First-principles data

As measured, CdGeAs2 (I-42d) has a formation enthalpy of -0.168 eV/atom. We ran HSE06 on CdGeAs2 [P-4m2] (remark: doubtful: it includes the strain energy of another functional's geometry) and found that its ΔEf is -0.09 eV atom⁻¹.